formula  space group  case  functional  remark  result
GaAs  #216  Sn_Ga at the (111) intrinsic stacking fault, net charge +1 e  r2SCAN (VASP)  not checked against measurements; uncertain by about 0.005 eV from the potential step across the fault  dopant segregation energy at the site closest to the fault plane, taken from the side of the polar fault with the lower dopant energy, negative values meaning segregation is favored -0.037 eV
(0001) surface of β-Si$_{3}$N$_{4}$ terminated by F (6.0 nm⁻²) and NH (6.0 nm⁻²)  -  etch step (*N)2(*NH)SiF + HF(g) → (*N)2SiF2···*NH2 (HF adding across the Si-N back bond (to *NH)), 1.50 nm² supercell  RPBE//r2SCAN+rVV10  r2SCAN+rVV10 missed its lab check on barriers  ΔE‡ relative to the adsorbed reactants 1.47 eV; relative TS energy (separated reactants = 0) 1.48 eV; reverse barrier 0.71 eV
clean Si(001)-2x1 with its in-plane lattice constant changed by +1.5%  -  reaction SiH2Cl2(g) → SiH2Cl* + Cl* (dissociative adsorption; the two halves go to the two atoms of one dimer) at whichever two nearby dimer atoms give the lowest path (bare Si and bare Si), surface cell area 2.44 nm²  r2SCAN+rVV10  -  R(Si-Si) in the transition-state geometry, new bond 3.08 Å; TS distance between the Cl and Si atoms that become bonded 2.38 Å; d(Si–Cl) at the TS (bond cleaved) 2.18 Å; lower bound on the imaginary mode frequency at the first-order saddle point 116 cm^-1
monoclinic Ga$_{2}$O$_{3}$  -  niobium on the gallium site (Nb$_\text{Ga}$), at the 4i position with 6 O nearest neighbours at 2.00 Å on average  DD-RSH-CAM  a lower state may be missing; a further charge may be stable  highest stable defect charge state 2 e; lowest value of q among the stable charge states 0.00 e
Rh_4 cluster on 1L-MoTe$_{2}$  -  before reaction with the surface  rev-vdW-DF2  the same calculation in r2SCAN+rVV10 missed its lab check; the flat form isn't level  energy of the heaped or upright form less the flat-lying form 0.00 eV
breaking of the B–O bond in the [B(OH)$_{3}$-OSiH$_{3}$]⁻ cluster model of borosilicate glass by aqueous HF$_{2}$⁻  -  dissociative reaction path, 1 M etchant, 3 added explicit waters  r2SCAN-D4/SMD//B3LYP-D4  this method missed its lab check; the change with temperature is unreliable; continuum solvation is poor at so high a charge  log10 of the pseudo-first-order Eyring rate constant per bond in s⁻¹ at 80 °C and 1 mol/L etchant 6.9
amorphous SiO2 with 4.1 OH per nm²  -  HfCl4 adsorbed on a full inhibitor layer of HCOOH (bound by HCOOH + OH* → CHO2* + H2O; 4.1 per nm²), less one molecule per cell,, 1.45 nm² cell  transition-state theory on r2SCAN+rVV10  not checked against measurements; one patch of a glass that a learned potential made; the slab has a lower form; with estimated vibrations  k$_{B}$ T² d ln k$_{des}$/dT for molecular desorption at 250 °C 1.19 eV; log10 of the desorption prefactor of the molecularly adsorbed species in s⁻¹ at 250 °C 17.8; decadic logarithm of the molecular desorption rate constant in s⁻¹ at 150 °C 3.6; decadic logarithm of the molecular desorption rate constant in s⁻¹ at 250 °C 6.3; decadic logarithm of the molecular desorption rate constant in s⁻¹ at 350 °C 8.1
aqueous equilibrium [FeF3(H2O)2]⁻ + F⁻ ⇌ [FeF4]²⁻ + 2 H2O  -  -  ωB97M-V/SMD//B3LYP-D4 with no outer waters  this method missed its lab check; the method's mean absolute error on like measurements is 8.1 log units  common logarithm of the equilibrium binding constant at 25 °C 8.9; Δ$_{r}$G⦵(25 °C) -50.8 kJ mol⁻¹
dissociation of AlFCl into AlCl and F in the gas phase  -  -  PBE0-D3(BJ)//ωB97X-D3(BJ)  not checked against measurements  bond dissociation energy (BDE) at 0 K 4.60 eV
amorphous H$_{12}$Si$_{108}$ (a-Si:H, 10 at.% H)  -  reaction Si-Si + NH3 → Si-NH2 + H-Si of one molecule with one Si-Si bond, at one 2.36 Å bond picked as typical, with the attacked Si bonded to 4 Si, and the leaving Si to 4 Si at angles of 88°, 102° and 111° to the bond, in the product  r2SCAN+rVV10  a learned potential made the glass; other bonds change too; the search may have missed a lower form  partial charge of the attacked silicon from Bader analysis 0.77 e; Bader effective charge of the departing Si atom 0.40 e; atoms-in-molecules (AIM) net charge of the molecule's nitrogen -1.68 e; partial charge (Bader) on the transferred H -0.63 e
fifth intermediate in the aqueous cleavage of the Si-Si bond of Si(NH2)3-SiH3 (a cluster model of silicon-rich nitride) by HF  -  3 further explicit waters, etchant at 1 mol/L, associative path; at this point: with the bond broken and a new group on the center  B3LYP-D4/C-PCM  -  r(Si–Si_leaving) 4.511 Å
the reaction C2* → 2 C* on Ni/Si-terminated NiSi(111)  -  -  rev-vdW-DF2  not checked against measurements; the surface itself rearranges  energy change of the surface reaction, each species adsorbed on its own 0.35 eV